compound; symmetry; case; theory; remark; true interstitial energy above the ground-state configuration on a host lattice site [eV]
vanadium nitride; P-6m2; Ag(i) diffusion; RPBE on r2SCAN geometries; not checked against measurements; 0.87
diniobium nitride; P-31m; Si(i) diffusion; PBEsol on r2SCAN geometries; not checked against measurements; 0.60